[DFT (PBEsol)] CaMgAsO4F [C2/c]: formation energy = -2.5 eV/atom
[PBEsol+D3(BJ)] monoclinic C25H23NSe [No. 5] (remark: doubtful: it includes the strain energy of another functional's geometry): formation energy = 0.0 eV/atom
[DFT (PBEsol)] AgInVF6 [F-43m]: formation energy = -2.2 eV/atom
[r2SCAN meta-GGA] monoclinic MnTiVS4 [No. 8] (remark: doubtful: it includes the strain energy of another functional's geometry): formation energy = -1.2 eV/atom
[DFT (PBEsol)] trigonal CdZn2O3 [No. 156]: formation energy = -1.3 eV/atom
[r2SCAN meta-GGA] RuCo4Ni3 [Pmm2] (remark: doubtful): formation energy = 0.1 eV/atom
[BLYP] cubic MoO2 (molybdenum dioxide) [No. 205] (remark: doubtful: it includes the strain energy of another functional's geometry): formation energy = -1.9 eV/atom; vs experiment: MoO2 (P21/c): formation enthalpy -588.9 kJ/mol, or -2.035 eV/atom (298 K)
[PET-OMat-S (machine-learned potential)] monoclinic Lu4Te3S4 [No. 12]: formation energy = -1.7 eV/atom
[r2SCAN+rVV10] orthorhombic Pd6CuAl2 [No. 69]: formation energy = -0.6 eV/atom
[PET-OMat-S (machine-learned potential)] monoclinic AgCu7 [No. 10]: formation energy = 0.1 eV/atom
[DFT (PBEsol)] tetragonal Mg2CoPN4 [No. 121] (remark: doubtful): formation energy = -0.5 eV/atom
[DFT (PBEsol)] monoclinic Zn6SSe2Te3 [No. 6]: formation energy = -0.5 eV/atom